Computed values

According to DFT-PBEsol, Cd1 Cl3 (C2) has a mean atomic volume of 30 Å³/atom.